Calculated properties

crystal & space group & case & theory & remark & result \\
\hline
hexagonal K3Bi & P63/mmc & S substituting for Bi, 1 in 6 & DFT (r2SCAN) & doubtful & M$_{tot}$ per cell 0.498 μB; max. atomic spin moment m$_{s}$ 0.017 μB \\
ZnSeO$_{3}$ & Pnma & phosphorus at the oxygen position (P$_\text{O}$) (1-fold site), 8.33% P substitution & BEEF-vdW & - & M$_{tot}$ per cell 1 μB; max. atomic spin moment m$_{s}$ 0.353 μB \\
Al$_{7}$P$_{4}$As$_{2}$Sb & R3m & neutral phosphorus-site vacancy (V$_\text{P}$) (site 3 of 4), 56-site supercell & DFT-LDA & doubtful & M$_{tot}$ per cell 0.333 μB; max. atomic spin moment m$_{s}$ 0.072 μB \\
wurtz-stannite MgCu$_{2}$SiS$_{4}$ & - & hafnium at the copper position (Hf$_\text{Cu}$), 1-in-8 replacement & DFT (PBEsol) & - & M$_{tot}$ per cell 1 μB \\
MnZn3Te4 & P-42m & P substituting for Te, 1 in 16 & DFT-LDA & doubtful & M$_{tot}$ per cell 0.350 μB; max. atomic spin moment m$_{s}$ 4.493 μB \\
AgAlS$_{2}$ & P3m1 & cobalt at the silver position (Co$_\text{Ag}$), 11.1% Co substitution & MVS & - & M$_{tot}$ per cell 1.999 μB; max. atomic spin moment m$_{s}$ 1.955 μB \\
AsP$_{5}$ & - & neutral phosphorus-site vacancy (V$_\text{P}$) (site 4 of 5) in a sheet, 30-site supercell & LAK & - & M$_{tot}$ per cell 1 μB; max. atomic spin moment m$_{s}$ 0.307 μB \\
Hf$_{3}$Fe$_{2}$In & P4/mmm & neutral hafnium self-interstitial (Hf$_\text{i}$), 24-site supercell & DFT-LDA & doubtful & M$_{tot}$ per cell 0.006 μB; max. atomic spin moment m$_{s}$ 0.003 μB \\
K$_{2}$Te$_{5}$ & C2/m & antimony at the tellurium position (Sb$_\text{Te}$) (4-fold site), 1-in-20 replacement & DFT (r2SCAN) & doubtful: the moment doesn't fit the electron count, so bands are partly filled on this k-mesh & M$_{tot}$ per cell 0.750 μB; max. atomic spin moment m$_{s}$ 0.085 μB \\
Sc$_{2}$VIr$_{5}$B$_{2}$ & P4/mbm & manganese at the iridium position (Mn$_\text{Ir}$) (4-fold site), 1-in-20 replacement & r²SCAN+rVV10 & doubtful & M$_{tot}$ per cell 5.636 μB \\
tetragonal AgInS$_{2}$ & - & zirconium at the indium position (Zr$_\text{In}$), 25% Zr substitution & DFT (PBEsol) & doubtful: the moment doesn't fit the electron count, so bands are partly filled on this k-mesh & M$_{tot}$ per cell 0.624 μB; max. atomic spin moment m$_{s}$ 0.229 μB \\
Ba3SiO5 & P-43m & Al substituting for Si, 1 in 4 & DFT (PBEsol) & - & M$_{tot}$ per cell 1 μB; max. atomic spin moment m$_{s}$ 0.222 μB \\
α-WO$_{3}$ & P4/ncc & hafnium at the tungsten position (Hf$_\text{W}$), 1-in-8 replacement & MS-PBEl & doubtful: the moment doesn't fit the electron count, so bands are partly filled on this k-mesh & M$_{tot}$ per cell 1.778 μB; max. atomic spin moment m$_{s}$ 0.166 μB \\
Li2O & Fm-3m & Ru substituting for Li, 1 in 32 & DFT-LDA & - & M$_{tot}$ per cell 3 μB; max. atomic spin moment m$_{s}$ 1.971 μB \\
Rb3NbSe3Te & R3m & neutral Nb-on-Te antisite, 32-atom cell & DFT (r2SCAN) & - & M$_{tot}$ per cell 5 μB; max. atomic spin moment m$_{s}$ 2.778 μB \\
ScCd$_{3}$InO$_{6}$ & R3m & lead at the indium position (Pb$_\text{In}$), 1-in-4 replacement & WC & doubtful: the moment doesn't fit the electron count, so bands are partly filled on this k-mesh & M$_{tot}$ per cell 0.555 μB; max. atomic spin moment m$_{s}$ 0.093 μB \\